harmonic transition-state theory on r²SCAN+rVV10//rev-vdW-DF2 run on CH3OH* + Br* → CH3O* + HBr* over Mo(110) at an Br precoverage of 5.3 per nm², slab cell with a surface area of 1.12 nm² (remark: the same calculation in rev-vdW-DF2 missed its lab check on clean surfaces' barriers; the layer rearranges into a higher form than its reference, and a lower one may exist) finished: log10 of the forward rate constant in s⁻¹ (200 °C, per site at unit coverages) = -1.4, log10 of the forward rate constant in s⁻¹ (300 °C, per site at unit coverages) = 1.0, log10 of the forward rate constant in s⁻¹ (400 °C, per site at unit coverages) = 2.8, log10 of the backward rate constant in s⁻¹ (300 °C, per site at unit coverages) = 7.9
harmonic transition-state theory on rev-vdW-DF2 run on surface reaction RhH(PF3)3_ads → Rh(PF3)3_ads + H_ads on single-crystal Rh(111) (remark: this method missed its lab check on barriers) finished: log10 of the forward rate constant in s⁻¹ (200 °C) = 12.9, log10 of the forward rate constant in s⁻¹ (300 °C) = 12.9, log10 of the forward rate constant in s⁻¹ (400 °C) = 12.9
harmonic transition-state theory on optB88-vdW//rev-vdW-DF2 run on CH3C(C)NCCHN* fragmentation step giving CH3C(C)NC* + HCN* on a CoAl(110) slab with an Al/Co mixed termination (remark: the same calculation in rev-vdW-DF2 missed its lab check on barriers) finished: log10 of the forward rate constant in s⁻¹ (200 °C) = -0.2, log10 of the forward rate constant in s⁻¹ (300 °C) = 2.2, log10 of the forward rate constant in s⁻¹ (400 °C) = 3.9
harmonic transition-state theory on RPBE//rev-vdW-DF2 run on the reaction RuH(PF2)* → RuH* + PF2* on Ru(0001) finished: log10 of the forward rate constant in s⁻¹ (200 °C) = 8.0, log10 of the forward rate constant in s⁻¹ (300 °C) = 8.9, log10 of the forward rate constant in s⁻¹ (400 °C) = 9.5, log10 of the backward rate constant in s⁻¹ (300 °C, per site at unit coverages) = 10.3